First-principles data

HSE06 run on tetragonal Ti2MoSi2 [P4/mbm, No. 127] finished: calculated band gap = 0.00 eV